Computed values

HSE06 run on RhFeTi4(1 1 0) slab [No. 123], 8.5 Å thin film finished: calculated bandgap energy = 0.0 eV
vdW-DF-C09 run on YTi2Co3 [P4/mmm] finished: calculated bandgap energy = 0.0 eV